Simulation summary

Calculations on V4O9N (P1) (close pair) with OFR2 yield a total spin magnetic moment of the cell of 2 Bohr magnetons and a highest spin moment of any atom of 1.140 Bohr magnetons.
With DFT-r2SCAN, we obtain for a substitutional manganese impurity at the iron site (Mn_Fe) in FeAl2 (Fddd) (substituted fraction x = 1/16) (remark: doubtful: the moment doesn't fit the electron count, so bands are partly filled on this k-mesh) a total spin magnetic moment of the cell of 0.846 Bohr magnetons and a highest spin moment of any atom of 2.301 Bohr magnetons.
Calculations on a substitutional bromine impurity at the selenium site (Br_Se) (site 3 of 4) in W3MoS2Se4Te2 (P3m1) (substituted fraction x = 1/12) with DFT (LDA) (remark: doubtful) yield a total spin magnetic moment of the cell of 0.001 Bohr magnetons and a highest spin moment of any atom of 0.000 Bohr magnetons.
Calculations on a substitutional thallium impurity at the mercury site (Tl_Hg) in HgZn2S2Se (P3m1) (substituted fraction x = 1/4) with DFT-PBEsol (remark: doubtful: the moment doesn't fit the electron count, so bands are partly filled on this k-mesh) yield a total spin magnetic moment of the cell of 0.556 Bohr magnetons and a highest spin moment of any atom of 0.087 Bohr magnetons.
With EV93, we obtain for a neutral N vacancy in KCdN3O6 (R3) (33-atom cell) a total spin magnetic moment of the cell of 1.008 Bohr magnetons and a highest spin moment of any atom of 0.423 Bohr magnetons.
Calculations on a substitutional chromium impurity at the germanium site (Cr_Ge) in thortveitite-type indium digermanate (C2/m) (substituted fraction x = 1/8) with DFT-r2SCAN yield a total spin magnetic moment of the cell of 2 Bohr magnetons and a highest spin moment of any atom of 1.641 Bohr magnetons.
With DFT-PBEsol, we obtain for a neutral F vacancy in HCuOF (P21/c) (32-atom cell) a total spin magnetic moment of the cell of 1 Bohr magnetons and a highest spin moment of any atom of 0.594 Bohr magnetons.
Calculations on Mn substituting for Cu (site 2 of 2) in Cu3PSe4 (Pmn21) (1 in 12) with TPSSh yield a total spin magnetic moment of the cell of 4 Bohr magnetons and a highest spin moment of any atom of 4.203 Bohr magnetons.